compound; symmetry; case; method; remark; result
Cu2O(100) with 5.6 bridging OH per nm² (a model of copper's native oxide); -; reaction O-H* + HfCp2Cl2 → O-Hf(C5H5)2Cl* + HCl (HfCp2Cl2 = dichlorobis(cyclopentadienyl)hafnium), 1.43 nm² cell; HSE06-D3(BJ)//r²SCAN+rVV10; r2SCAN+rVV10 missed its lab check on barriers; "activation barrier (from the adsorbed state) 0.75 eV; transition-state energy (relative to the separated reactants) -0.70 eV"
amorphous multicomponent oxide with In, Ga and Zn cations in a mole ratio of 1:3:2; -; "Ga atom (bonded to 4 O; 3.88 Å from the defect) at an O vacancy (charge +2; the missing O was bonded to 1 In, 1 Ga and 2 Zn; nearest metals In at 2.4 Å, Zn at 2.5 Å, Zn at 2.8 Å, Ga at 3.0 Å and Ga at 3.3 Å)"; DFT-r2SCAN; "such values missed their lab check; a learned potential made the glass"; "quadrupole coupling C_Q of ⁷¹Ga 19.4 MHz; field-gradient asymmetry η 0.55"
the gas-phase reaction TiF4(thf) → TiF4 + THF; -; thf: tetrahydrofuran; PBE0-D3(BJ); -; "Ti-O distance to the leaving ligand in the reactant 2.222 Å; total Wiberg-Mayer bond order to the leaving ligand 0.24; relaxed force constant of the bond that breaks 69 N/m; Bader charge on the leaving ligand in the reactant 0.08 e; electronic dissociation energy to unrelaxed fragments 106 kJ/mol"
first transition state in the aqueous cleavage of the Si-Si bond of Si(OSiH3)3-SiH3 (a cluster model of silicon under its native oxide) by F⁻; -; "3 further explicit waters, etchant at 1 mol/L, associative path; at this point: Si-F forms"; ωB97M-V/SMD//B3LYP-D4; -; "Si-Si Wiberg bond order (bond to the leaving group) 0.90; intrinsic atomic orbital charge on the central Si 1.50 e; intrinsic atomic orbital charge on the leaving Si 0.34 e; Si-F Wiberg bond order (forming bond) 0.18"
the gas-phase reaction BiH2(iPr) → BiH3 + propene; -; -; ωB97M(2)//PBE0-D3(BJ); not checked against measurements; reaction enthalpy at 298 K 91.8 kJ/mol
a free-standing (110) film of 8 cation layers cut from polar orthorhombic (Pca21) ZrO2; -; polar axis c, with 3 × (O replaced by 2 F) on each face per 37 Å² cell; r²SCAN+rVV10; "not checked against measurements; it may have no barrier to the lower form; only metastable"; "mean bond length of O bound to 3 cations (at the face with the lower vacuum level) 2.04 Å; mean Bader charge of O bound to 3 cations (at the face with the lower vacuum level) -1.30 e"
amorphous MoO3 with 4.1 OH per nm² (a model of molybdenum's native oxide); -; (cyclopentadienyl)tris(dimethylamido)hafnium adsorbed, 1.46 nm² cell, gas at 10 Pa; transition-state theory on HSE06-D3(BJ)//r²SCAN+rVV10; "not checked against measurements; an electron probably moves on adsorption; its electronic state is in doubt; one patch of a glass that a learned potential made"; log10 of the equilibrium fractional coverage by the intact molecule, ignoring reactions (250 °C) -3.5
adsorbed layer of fluorine atoms on the Si termination of hexagonal-phase MoSi2(10-11); -; simulation cell of 1.07 nm² in the surface plane; optB88-vdW//rev-vdW-DF2; "not checked against measurements; the surface itself rearranges; lies above a mixture of thinner and denser layers in rev-vdW-DF2"; mean formation energy per adsorbate (5.6 per nm², against F2(g)) -4.01 eV
amorphous multicomponent oxide with In, Ga and Zn cations in a mole ratio of 1:1:4; -; O atom (bonded to 2 In and 1 Ga at 1.83 to 2.15 Å), sample 2, generated by quenching, no defect introduced; HSE06 on r²SCAN geometries; "such values missed their lab check; a learned potential made the glass"; quadrupole coupling C_Q of ¹⁷O 4.44 MHz
amorphous SiO2 with 4.1 OH/nm²; -; reaction O-H* + HfCpCl3 → O-HfCl3* + CpH (HfCpCl3 = trichloro(cyclopentadienyl)hafnium), 10 Pa gas pressure, 1.45 nm² cell; transition-state theory on HSE06-D3(BJ)//r²SCAN+rVV10; "r2SCAN+rVV10 missed its lab check on sticking probabilities; includes a surface proton's move; one patch of a glass that a learned potential made; the adsorbed and transition states count from slightly different forms of the surface; the reference surface relaxed to a lower form; the slab has a lower form; with estimated vibrations"; "log10 of the net rate per site in s⁻¹, ignoring competing reactions (150 °C) -2.8; log10 of the net rate per site in s⁻¹, ignoring competing reactions (250 °C) -2.7; log10 of the net rate per site in s⁻¹, ignoring competing reactions (350 °C) -2.7; log10 of the net rate per site in s⁻¹, ignoring competing reactions (450 °C) -2.6"
delta-dinickel silicide; -; DFT-r2SCAN optimised structure, b0 < a0 < c0; DFT-HSE06; -; ballistic conductance per area (across the (111) plane) 0.636 ×10¹⁵ S/m²
Al3Ni5; Cmmm, orthorhombic; Ni interstitial, cell chosen so that a < b; r²SCAN + dilute-defect thermodynamics; "not checked against measurements; a host atom left its site as it relaxed; may not be converged with the cell's size"; effective formation energy at low temperature (stoichiometric crystal) 3.85 eV
gas-phase reaction PMe2(NiPr2) → PMe2 + NiPr2; -; -; a collision-limit estimate on PBE0-D3(BJ); not checked against measurements; "log10 of an upper bound on the high-pressure rate constant in s⁻¹ (200 °C) -9.6; log10 of an upper bound on the high-pressure rate constant in s⁻¹ (300 °C) -4.3; log10 of an upper bound on the high-pressure rate constant in s⁻¹ (400 °C) -0.7"
third transition state in the aqueous cleavage of the Si-O bond of Si(OH)3-OSi(OH)3 (a cluster model of SiO2) by water (helped by NH4⁺); -; "3 further explicit waters, etchant at 1 mol/L, associative path; at this point: H transfer"; ωB97M-V/SMD//B3LYP-D4; -; "Si-O Wiberg bond order (bond to the leaving group) 0.40; intrinsic atomic orbital charge on the central Si 1.88 e; intrinsic atomic orbital charge on the leaving O -0.93 e"
beta-gallium oxide; C2/m, monoclinic; As substitutional on O, O site with Ga coordination number 4 and average bond distance 2.01 Å, supercell moment 0 μB for charge +5, 1 μB for charge +4; DD-r²SCAN; "it has rearranged away from the named sites; the same atoms are lower as another defect; one charge is never the lowest (negative U); an unsure charge correction; the host also self-traps holes; such barriers missed their lab check, and real ones can be far lower"; classical capture barrier from the configuration-coordinate curves (hole capture at charge +4) 0.18 eV
amorphous multicomponent oxide with In, Ga and Zn cations in a mole ratio of 3:2:1; -; "O atom (bonded to 2 In and 1 Zn; 3.77 Å from the defect) at interstitial H (charge +1; as a hydroxyl; nearest metals Ga at 2.4 Å, Ga at 2.7 Å, In at 2.8 Å, Ga at 3.1 Å and Ga at 3.4 Å)"; DFT-r2SCAN; "not checked against measurements; a learned potential made the glass; without the cell's charged background, about 0.2 eV higher per unit of positive charge; with the core hole its sign may differ"; "initial-state O 1s binding-energy shift (relative to its element's mean in the defect-free film) 0.19 eV; initial-state O 1s binding-energy shift (relative to the same atom without the defect) 0.03 eV"
the reaction CH3CH(CH2)OH* → CH3C(CH2)OH* + H* on Ru(0001); -; -; rev-vdW-DF2; -; "C-H distance in the transition state (breaking bond) 1.37 Å; magnitude of the transition state's imaginary frequency (rigid slab) 387 cm-1; net Bader charge on the adsorbate in the transition state -0.24 e; zero-point correction to the forward barrier -0.16 eV"
W(110) with a (2×1) overlayer of 0.5 ML O in threefold hollow sites; -; tetrakis(dimethylamido)hafnium adsorbed, lateral cell area: 1.13 nm²; RPBE//r²SCAN+rVV10; "not checked against measurements; the adsorbed molecule has a nearly broken bond"; molecular adsorption energy (negative if bound) 0.96 eV
amorphous multicomponent oxide with In, Ga and Zn cations in a mole ratio of 1:2:1; -; O atom (of those within 4 Å) whose 1s level changes most at interstitial H (charge -1); r²SCAN ΔSCF; "not checked against measurements; a learned potential made the glass; most sites include a lasting rearrangement of the glass; most sites probably have a lower form"; scatter (1σ) of the core-level O 1s binding-energy shift (over 15 sites) 0.40 eV
clean Si(001)-2×1, with its top layer of P; -; neutral Ge atom on Si's site, 2.36 nm² cell; RPBE//r²SCAN+rVV10; r2SCAN+rVV10 missed its lab check; "segregation energy from the ninth atomic layer to the second atomic layer (negative if favourable) -0.03 eV; segregation energy from the ninth atomic layer to the third atomic layer (between the dimer rows) (negative if favourable) -0.09 eV; segregation energy from the ninth atomic layer to the third atomic layer (under a dimer row) (negative if favourable) 0.08 eV; segregation energy from the ninth atomic layer to the fourth atomic layer (between the dimer rows) (negative if favourable) -0.07 eV; segregation energy from the ninth atomic layer to the fourth atomic layer (under a dimer row) (negative if favourable) 0.06 eV; segregation energy from the ninth atomic layer to the sixth atomic layer (negative if favourable) 0.00 eV"
interstitial H at the metastable form of the coincidence interface of C54 TiSi2(001) with N-terminated wurtzite AlN(000-1); -; most stable site, one solute atom per 0.79 nm², matched at 4:9 surface cells, rotated by 0.1°, AlN strained by 2.5% and 1.9%, with a the shortest axis and c the longest; DFT-r2SCAN; "an idealized interface, with no sites tried inside the AlN; the clean interface may be only metastable"; "shortest H-Si distance from the solute 1.79 Å; shortest H-Ti distance from the solute 1.84 Å; Bader charge of the H solute -0.66 e; Voronoi volume of the H solute 12.3 Å³"
diamond cubic Si; Fd-3m; As on Si's site next to interstitial N, charge +1, spin 1/2, about C1 symmetry, nucleus: Si with 4 Si at 2.33 to 2.36 Å, 3.72 Å from the atom with the most spin, the higher in isotropic coupling's size of 2 such; PBEsol on HSE06 geometries; "this charge is never the stable one; the isotropic part lacks core polarization"; "isotropic ²⁹Si hyperfine coupling a -17.4 MHz; axial ²⁹Si hyperfine coupling b (A∥ = a + 2b) -3.22 MHz"
the gas-phase dissociative electron attachment e⁻ + AlH2(OSiH3) → AlH2 + SiH3O⁻; -; -; r²SCAN-D4//ωB97X-D3(BJ); not checked against measurements; thermochemical threshold energy at 0 K 2.46 eV
hexagonal SiC (4H, P6₃mc) with 1.3×10²¹ Al atoms/cm³ occupying 2.78% of the C positions; -; neutral dopant in a periodic supercell, quasi-cubic site with 4 Si neighbors, undoped r2SCAN lattice parameters, 3m site symmetry, without SOC; HSE06 on r²SCAN geometries; "not checked against measurements; another form is close in energy, and other methods may prefer it"; "magnetic moment per dopant 1 μB; magnetic moment on Al 0.14 μB; magnetic moment on Al's neighbors 0.22 μB"
one Hf atom on a free-standing graphene membrane from which one C atom has been removed; -; -; r²SCAN+rVV10; this method missed its lab check; "binding energy (at its deepest site, against the free atom, positive if bound) 8.84 eV; energy relative to the free atom (at the transition state for passing through) -3.71 eV; energy relative to bulk Hf (at its deepest site) -2.15 eV; energy relative to bulk Hf (at the transition state for passing through) 2.98 eV; energy relative to an adatom on the pristine sheet (at its deepest site) -7.20 eV; energy relative to an adatom on the pristine sheet (at the transition state for passing through) -2.07 eV"
zinc-blende ZnS; -; diffusion of interstitial P, path: the lowest for long-range travel, charge -1; DFT-PBEsol; "a rival form or path lies close; not checked against measurements"; "lowest principal value of the saddle's elastic dipole less the ground state's orientation average (positive if it expands the crystal) -6.4 eV; middle principal value of the saddle's elastic dipole less the ground state's orientation average (positive if it expands the crystal) 1.4 eV; highest principal value of the saddle's elastic dipole less the ground state's orientation average (positive if it expands the crystal) 4.3 eV"
SiMe3(NMe2) adsorbed on bare GaAs(110); -; adsorbed as the whole molecule, 0.74 per square nanometre; r²SCAN+rVV10; -; "shortest bond from adsorbate N to surface Ga 2.17 Å; largest change in Si-N bond length on adsorption 0.100 Å; largest change in C-N bond length on adsorption 0.037 Å; largest change in Si-C bond length on adsorption -0.022 Å"
amorphous InGaO_x (In/Ga = 3/1); -; O atom (neighbours Ga at 1.91 Å (which has 5 O), In at 2.23 Å (6 O), In at 2.25 Å (6 O), In at 2.36 Å (5 O)), defect-free, quenched sample 1, rearranged to a lower-energy structure, broadened by 1 eV, energy axis aligned to the experimental ZnO peak; r²SCAN with a full core hole; "such values missed their lab check; a learned potential made the glass"; "onset of the O K-edge absorption (where the cross-section reaches 0.25 Mb) 532.18 eV; centroid of the O K-edge absorption (over 528 to 548 eV) 537.98 eV; peak energy of the O K-edge absorption (1st of 2 peaks) 534.0 eV; peak energy of the O K-edge absorption (2nd of 2 peaks) 537.0 eV"
F on O's site in amorphous Ga-Zn oxide (Ga:Zn = 2:1); -; charge +1, as a fluoride ion, with F bonded to Ga at 1.98 Å, Ga at 1.98 Å; DFT-r2SCAN; a learned potential made the glass; "highest harmonic wavenumber of the defect's atoms, with the host held 366 cm-1; Bader charge of that F -0.79 e"
Lu-substituted polar orthorhombic ZrO2 with Lu on 6.25% of cation sites and 1.56% of the O sites vacant to compensate it; -; coherently strained (001) film, +2% biaxial, disorder represented by one Zr30Lu2O63 quasirandom cell, single ferroelectric domain, 1-axis long, 3-axis parallel to the fluorite-referenced polarization; DFT-r2SCAN; not checked against measurements; "elastic constant C11 215 GPa; elastic constant C22 345 GPa; elastic constant C33 342 GPa; elastic constant C23 106 GPa; elastic constant C13 63 GPa; elastic constant C12 62 GPa"
Y,Ti-codoped polar orthorhombic (Pca2_1) HfO2 with Y on 6.25% and Ti on 3.12% of the cation sites and compensating vacancies on 1.56% of the O sites; -; zero stress, one Hf29Y2TiO63 SQS supercell, coherent switching path through the t-phase; r²SCAN+rVV10; "this method missed its lab check; the tetragonal structure is distorted; real films switch at far lower fields"; "intrinsic coercive field from the path's steepest slope (forward) 14.0 MV/cm; intrinsic coercive field from the path's steepest slope (backward) 17.7 MV/cm"
gaseous SiH2(NHMe2); -; name: (dimethylamine)dihydridosilicon; ωB97X-D3(BJ); -; zero-point energy 3.047 eV